Computed values

wurtzite AlN, Ta on the Al site, charge -1, spin 3/2, about Cs symmetry, nucleus: Al with 4 N at 1.85 to 1.92 Å, 2.93 Å from the atom with the most spin, mean of 2 alike
functional: r²SCAN on HSE06 geometries
remark: sensitive to the k-mesh; the sign means little, as η is near 1
aluminum-27 nuclear quadrupole coupling eQV_zz/h: 1.92 MHz

α-Al2O3 in R-3c, Re on Al's site, charge +1, spin 3/2, about C3 symmetry, nucleus: Al with 6 O at 1.84 to 1.99 Å, 3.56 Å from the atom with the most spin, mean of 3 alike
functional: PBEsol on HSE06 geometries
aluminum-27 nuclear quadrupole coupling eQV_zz/h: 2.66 MHz
atomic spin population (Voronoi partitioning): 0.006 electrons